First-principles data

[PBEsol] rhombohedral InGa2AlO6 (indium gallium aluminum oxide) (R3), -3% uniaxial strain along [11-20]: V/N = 10.0 Å³/atom